At the rev-vdW-DF2//r2SCAN+rVV10 level, SiH$_4$ on α-cristobalite SiO$_2$ (101) with 4.9 Cl per square nanometre (coverage 0.61 per nm², intact) (remark: not checked against measurements) shows an adsorption energy (negative if bound) of -0.19 eV. According to r2SCAN+rVV10, Ti(NMe2)4 adsorbed on Si(100)-(2×1), with one OH and one H on each dimer, and every OH on the same side of the row (coverage 0.85 per nm², intact) (remark: not checked against measurements) has an adsorption energy (negative if bound) of -0.96 eV.